First-principles data

Dy₂Co₁₇B₃ [R3̄m, rhombohedral]; DFT (PBE); unit-cell edge length a 8.589 Å; c 12.25 Å
ordered MoSe₁.₅Te₀.₅ [P3m1, trigonal], +0.5% uniaxial strain parallel to [112̄0]; PBE+D3(BJ); unit-cell edge length a 3.333 Å; c 12.95 Å; crystallographic density D_x 7.393 g cm⁻³; nearest-neighbor distance averaged over all atoms 2.561 Å; shortest Se–neighbor distance in the first coordination shell 2.527 Å; longest Se–X distance (X = first-shell neighbor) 2.543 Å
W₃SnS₅Se₃ [P3m1, trigonal], -3% uniaxial strain parallel to [112̄0]; PBE+D3(BJ); unit-cell edge length a 3.256 Å; c 25.37 Å; crystallographic density D_x 7.757 g cm⁻³; nearest-neighbor distance averaged over all atoms 2.490 Å; shortest W–neighbor distance in the first coordination shell 2.414 Å; longest W–X distance (X = first-shell neighbor) 2.540 Å
W2Mo2S3Te5 [Pm], -3.6% biaxial strain in the (001) plane; rev-vdW-DF2; unit-cell edge length a 5.650 Å; lattice constant b 3.266 Å; c 13.83 Å; crystallographic density D_x 8.416 g cm⁻³; nearest-neighbor distance averaged over all atoms 2.582 Å; shortest Te–neighbor distance in the first coordination shell 2.690 Å
ordered Sn₀.₁₂₅Si₀.₈₇₅ [R3, rhombohedral], external pressure of 4.5 GPa; DFT (PBEsol); unit-cell edge length a 9.485 Å; c 5.616 Å; crystallographic density D_x 3.589 g cm⁻³; nearest-neighbor distance averaged over all atoms 2.355 Å; shortest Si–neighbor distance in the first coordination shell 2.310 Å; longest Si–X distance (X = first-shell neighbor) 2.771 Å
Co₆HfZr₂Si₆ [C2/m, monoclinic], +0.75% uniaxial strain parallel to [100]; DFT (PBE); unit-cell edge length a 10.42 Å; lattice constant b 3.729 Å; c 11.20 Å; crystallographic density D_x 7.230 g cm⁻³; nearest-neighbor distance averaged over all atoms 2.368 Å; shortest Si–neighbor distance in the first coordination shell 2.236 Å
HgSnSTe [P4/mmm, tetragonal], external pressure of 1.5 GPa; DFT (PBE); unit-cell edge length a 4.113 Å; c 6.268 Å; crystallographic density D_x 7.500 g cm⁻³; nearest-neighbor distance averaged over all atoms 2.909 Å; average nearest-neighbor distance at the 6-coordinate Hg site 2.984 Å
Pb₆ZnSe₇ [R3̄m, rhombohedral], +1.2% uniaxial strain parallel to [0001]; DFT (PBEsol); unit-cell edge length a 4.206 Å; c 73.67 Å; crystallographic density D_x 8.216 g cm⁻³; nearest-neighbor distance averaged over all atoms 2.975 Å; shortest Zn–neighbor distance in the first coordination shell 2.763 Å; longest Zn–X distance (X = first-shell neighbor) 2.763 Å